Calculated properties

Crystal & Space group & Functional & Highest spin moment of any atom [Bohr magnetons] \\
\hline
BaCr7O12 & Im-3 & PBE+U & 3.050 \\